DFT results

* Mn2RhGa (space group F-43m), Sn dopant on a Ga site, 1-in-8 replacement: r2SCAN (remark: not the ground state; doubtful) ΔE_sub 0.54 eV
* Ta5Mo2 (space group C2/m), (001) surface plane, 21.5 Å thick film: HSE06 calculated E_gap 0.00 eV
* HfZr5C5 (space group P-1), neutral C vacancy (site 2 of 3), 33-atom cell: r2SCAN DOS within ~0.4 eV of EF 0.309 states/eV per atom
* Sn3AsTe2, (110) film, ≈12-Å-thick layer with the outermost Sn substituted by Hf, indices in the ordered crystal's lattice basis: r2SCAN EA 3.76 eV
* BiAs2S4 (space group P1), Ge dopant on an As site (site 4 of 4), 1-in-8 replacement: r2SCAN ΔE_sub 0.56 eV
* TaAg5Pt3 (space group Imm2): TM average volume per atom 16.2 A^3/atom
* Sn2Ge5Si5 (space group P-4m2), Sb dopant on a Sn site, 1-in-4 replacement: SCAN calculated largest gap near EF 0.511 eV, calculated energy of the lowest unoccupied state relative to the highest occupied state 0.000 eV
* CoRhNi4Si6 (space group I4/mmm): PBEsol R(589 nm) 52.37 %, real refractive index (589 nm) 2.580, imaginary part of the refractive index at 589 nm 2.975, real refractive index (193 nm) 2.639, imaginary part of the refractive index at 193 nm 3.427